compound	symmetry	system	functional	remark	result
monoclinic ordered Hg₀.₂Zn₀.₈Se₀.₂Te₀.₈	Cm	(001) in-plane biaxial strain of +1.5%	PET-OMAD-S (machine-learned potential)	-	energy difference ΔE with respect to the unstrained lattice 2.359 meV atom⁻¹; mean in-plane stress σ_∥ (positive = tensile) 0.878 GPa
1T-HfSe₂	P3̄m1	-1.5% strain along [112̄0], no Poisson relaxation	rev-vdW-DF2	-	energy difference ΔE with respect to the unstrained lattice 2.220 meV atom⁻¹; axial stress under uniaxial loading (tensile positive) -1.865 GPa
tetragonal Al₂BAs₃	I4̄m2	(001) in-plane biaxial strain of -1.5%	r²SCAN	-	energy difference ΔE with respect to the unstrained lattice 4.426 meV atom⁻¹; mean in-plane stress σ_∥ (positive = tensile) -2.442 GPa
triclinic LaNiO₄	P1̄	uniaxial [001] strain of -1%	PET-OMat-S (machine-learned potential)	-	energy difference ΔE with respect to the unstrained lattice 0.373 meV atom⁻¹; axial stress under uniaxial loading (tensile positive) -0.816 GPa
cubic NbRu₂Al	Fm3̄m	uniaxial [001] strain of -0.8%	HSE06	-	energy difference ΔE with respect to the unstrained lattice 1.162 meV atom⁻¹; axial stress under uniaxial loading (tensile positive) -3.255 GPa
triclinic Bi₂In₂S₅O	P1	(010) in-plane biaxial strain of -1.5%	r2SCAN+SOC	-	energy difference ΔE with respect to the unstrained lattice 3.057 meV atom⁻¹; mean in-plane stress σ_∥ (positive = tensile) -1.399 GPa
Co2AlSi2	P-3m1	+0.75% biaxial strain in the (10-10) plane	PET-OMat-S (machine-learned potential)	-	energy difference ΔE with respect to the unstrained lattice 1.488 meV atom⁻¹; mean in-plane stress σ_∥ (positive = tensile) 2.603 GPa
Sn2Si2CGe3	Amm2	-4.5% uniaxial strain along [001]	LDA	-	energy difference ΔE with respect to the unstrained lattice 11.09 meV atom⁻¹; axial stress under uniaxial loading (tensile positive) -3.659 GPa
Sn4SSe3	R-3m	-3.6% uniaxial strain along [1-100]	OFR2	-	energy difference ΔE with respect to the unstrained lattice 6.259 meV atom⁻¹; axial stress under uniaxial loading (tensile positive) -2.037 GPa
monoclinic Cu₂HgSiSTe₂Se	Cm	+2.4% shear deformation between [001] and [010]	WC	-	energy difference ΔE with respect to the unstrained lattice 1.024 meV atom⁻¹; tangential stress 0.550 GPa
InGaTe3	Cmc21	+4.5% uniaxial strain along [100]	rVV10	-	energy difference ΔE with respect to the unstrained lattice 7.993 meV atom⁻¹; axial stress under uniaxial loading (tensile positive) 1.649 GPa
monoclinic AsTe₂	C2/m	+4.5% shear deformation between [001] and [010]	PBEsol+D3(BJ)	-	energy difference ΔE with respect to the unstrained lattice 2.825 meV atom⁻¹; tangential stress 0.823 GPa
rhombohedral Sr₂AsI	R3̄m	uniaxial [11̄00] strain of +3%	CHGNet 0.3.0+D3(BJ) (machine-learned potential)	-	energy difference ΔE with respect to the unstrained lattice 1.701 meV atom⁻¹; axial stress under uniaxial loading (tensile positive) 0.533 GPa
monoclinic ZnAsS₃	C2/m	(001) in-plane biaxial strain of +1%	rVV10	-	energy difference ΔE with respect to the unstrained lattice 1.722 meV atom⁻¹; mean in-plane stress σ_∥ (positive = tensile) 1.254 GPa
MgAl2O4 spinel	Fd-3m	-0.8% biaxial strain in the (111) plane	MS-B86bl	-	energy difference ΔE with respect to the unstrained lattice 1.813 meV atom⁻¹; mean in-plane stress σ_∥ (positive = tensile) -3.497 GPa
hexagonal RbCdCl₃	P6₃/mmc	(101̄0) biaxial strain, ε_∥ = +1.5%, ε_⊥ = 0	r2SCAN+D3(BJ)-ATM+SOC	-	energy difference ΔE with respect to the unstrained lattice 1.753 meV atom⁻¹; mean in-plane stress σ_∥ (positive = tensile) 0.632 GPa
monoclinic SnTaNbO₆	Cm	(001) in-plane biaxial strain of +0.5%	Hartree-Fock	doubtful: it relaxed to a cell whose proportions differ from the given one's by over 8%	energy difference ΔE with respect to the unstrained lattice 0.541 meV atom⁻¹; mean in-plane stress σ_∥ (positive = tensile) 1.028 GPa
3R-WS2	R3m	+2.4% uniaxial strain along [1-100], other dimensions held	r2SCAN+D3(BJ)	-	energy difference ΔE with respect to the unstrained lattice 7.763 meV atom⁻¹; axial stress under uniaxial loading (tensile positive) 5.744 GPa
chalcopyrite CuGaS2	I-42d	+1.5% biaxial strain in the (001) plane	MS-PBEl	-	energy difference ΔE with respect to the unstrained lattice 2.150 meV atom⁻¹; mean in-plane stress σ_∥ (positive = tensile) 1.560 GPa
rhombohedral LuAgSSe	R3̄m	(112̄0) in-plane biaxial strain of -3%	r²SCAN	-	energy difference ΔE with respect to the unstrained lattice 8.476 meV atom⁻¹; mean in-plane stress σ_∥ (positive = tensile) -2.073 GPa
trigonal MgZn₂SeTe₂	P3m1	+3.6% strain along [0001], no Poisson relaxation	MS-PBEl	-	energy difference ΔE with respect to the unstrained lattice 8.083 meV atom⁻¹; axial stress under uniaxial loading (tensile positive) 2.555 GPa
palmierite-type Ba₃Nb₂O₈	R3̄m	(0001) in-plane biaxial strain of -2.4%	r²SCAN	-	energy difference ΔE with respect to the unstrained lattice 6.586 meV atom⁻¹; mean in-plane stress σ_∥ (positive = tensile) -2.611 GPa
zinc-blende GaN	F4̄3m	(110) in-plane biaxial strain of -1%	PBEsol+D3(BJ)	-	energy difference ΔE with respect to the unstrained lattice 3.307 meV atom⁻¹; mean in-plane stress σ_∥ (positive = tensile) -4.155 GPa
monoclinic Ge₃S₅Se	Cm	(001) in-plane biaxial strain of +1%	r2SCAN+rVV10	-	energy difference ΔE with respect to the unstrained lattice 1.109 meV atom⁻¹; mean in-plane stress σ_∥ (positive = tensile) 0.857 GPa
monoclinic IrN₂	P2₁/c	(010) in-plane biaxial strain of -2.4%	r²SCAN	-	energy difference ΔE with respect to the unstrained lattice 32.96 meV atom⁻¹; mean in-plane stress σ_∥ (positive = tensile) -25.30 GPa
rhombohedral ordered GaP₀.₅Sb₀.₅	R3m	(0001) in-plane biaxial strain of -1.2%	r²SCAN	-	energy difference ΔE with respect to the unstrained lattice 3.329 meV atom⁻¹; mean in-plane stress σ_∥ (positive = tensile) -1.855 GPa
trigonal ordered MoS₀.₂₅Te₁.₇₅	P3m1	-3% strain along [0001], no Poisson relaxation	rVV10	-	energy difference ΔE with respect to the unstrained lattice 4.393 meV atom⁻¹; axial stress under uniaxial loading (tensile positive) -2.006 GPa
trigonal HfPtS₄	P3̄m1	(0001) in-plane biaxial strain of -1%	rVV10	-	energy difference ΔE with respect to the unstrained lattice 2.492 meV atom⁻¹; mean in-plane stress σ_∥ (positive = tensile) -1.870 GPa
antiperovskite Ca₃SnO	-	(110) in-plane biaxial strain of +1.5%	r2SCAN+D3(BJ)	-	energy difference ΔE with respect to the unstrained lattice 4.584 meV atom⁻¹; mean in-plane stress σ_∥ (positive = tensile) 2.170 GPa
SnGe	Pmna	+2% uniaxial strain along [010]	GFN1-xTB (tight binding)	-	energy difference ΔE with respect to the unstrained lattice 1.895 meV atom⁻¹; axial stress under uniaxial loading (tensile positive) 1.281 GPa
monoclinic InAsS	P2₁/m	+2.4% strain along [100], no Poisson relaxation	LDA	-	energy difference ΔE with respect to the unstrained lattice 3.361 meV atom⁻¹; axial stress under uniaxial loading (tensile positive) 2.018 GPa
tetragonal BeCN₂	I4̄m2	(001) in-plane biaxial strain of +4.5%	TM	-	energy difference ΔE with respect to the unstrained lattice 21.35 meV atom⁻¹; mean in-plane stress σ_∥ (positive = tensile) 7.497 GPa